DFT results

[HSE06@PBE] thortveitite-type magnesium pyroarsenate, (1 1 0) facet, 5.1-Å-thick slab: VBM depth below vacuum = 9.07 eV
[PW91] trigonal MgZn3S2Se2 (space group P3m1, trigonal), (11-20) facet, 4.0-Å-thick slab: VBM depth below vacuum = 6.22 eV
[vdW-DF-cx] rhombohedral Bi2Te3 (bismuth telluride) (space group R-3m, rhombohedral), two-dimensional structure, layer count 2: VBM depth below vacuum = 4.98 eV [measured: Bi2Te3 (R-3m): ionisation energy 5.3 eV (photoemission threshold)]
[HSE06] B1 gallium nitride, (0 0 1) facet, 10.7-Å-thick slab: VBM depth below vacuum = 5.30 eV [measured: GaN (P63mc): ionisation energy 7.5 eV (p-type; sum of electron affinity and band gap)]
[PBE] Ag2O, (111) film, about 11 Å thick, with Se for the outermost O: VBM depth below vacuum = 5.04 eV
[PBEsol] PbTe (lead telluride), (010)-oriented slab, t ≈ 8 Å, outermost Te atoms replaced with S: VBM depth below vacuum = 4.80 eV
[PBE] Bi4Sb2STe8 (space group C2/m), sheet, 1 layer: VBM depth below vacuum = 5.07 eV
[LDA] InTe (space group I4/mcm), (101) surface, 8.1 Å film: VBM depth below vacuum = 4.47 eV
[PBE] tetragonal Ba2HfO4 (space group I4/mmm, tetragonal), (0 0 1) facet, 6.8-Å-thick slab: VBM depth below vacuum = 3.63 eV
[PBE+D3] CuTe2Cl, two-dimensional structure: VBM depth below vacuum = 5.05 eV
[optB88-vdW] monoclinic BiInS3 (space group P21/m, monoclinic), (0 1 0) facet, 5.8-Å-thick slab: VBM depth below vacuum = 5.48 eV
[PBEsol] SnGeS2 (space group Cm), (010) surface, 3.9 Å film: VBM depth below vacuum = 4.90 eV
[LDA] rhombohedral In2SeS (space group R3m, rhombohedral), two-dimensional structure, layer count 2 (remark: doubtful): VBM depth below vacuum = 5.90 eV
[PBEsol] LiO4Br, two-dimensional structure: VBM depth below vacuum = 8.30 eV
[PBE] WS2 (tungsten disulfide), neutral W vacancy in a sheet, periodic cell with 36 atoms: VBM depth below vacuum = 5.63 eV
[PBEsol] tetragonal Cs2PdI6 (space group I4/mmm, tetragonal), (1 0 0) facet, 4.6-Å-thick slab: VBM depth below vacuum = 5.62 eV
[LDA] Pb4Se3S, sheet: VBM depth below vacuum = 4.69 eV
[HSEsol] InAlAsSb (space group P3m1), (11-20) surface, 10.8 Å film: VBM depth below vacuum = 5.39 eV
[PBE] MgSn2O3 (space group P21/m), (010) surface, 6.0 Å film: VBM depth below vacuum = 4.61 eV
[HSE06@PBE] monoclinic CdSbS2Br (space group C2/m, monoclinic), (0 1 0) facet, 7.8-Å-thick slab: VBM depth below vacuum = 6.60 eV
[PBEsol] orthorhombic Zn3SSe2 (space group Cmc21, orthorhombic), (1 0 0) facet, 11.7-Å-thick slab: VBM depth below vacuum = 5.89 eV
[LDA] monoclinic SnGeS2Se2 (space group Cm, monoclinic), two-dimensional structure, layer count 1: VBM depth below vacuum = 6.05 eV
[r²SCAN] diamond-cubic Ge (space group Fd-3m), (111) surface, 10.0 Å film, hydrogen-capped: VBM depth below vacuum = 4.66 eV
[PBE+rVV10L] rhombohedral BeGeAs2 (space group R3m, rhombohedral), (11-20) facet, 7.6-Å-thick slab: VBM depth below vacuum = 4.96 eV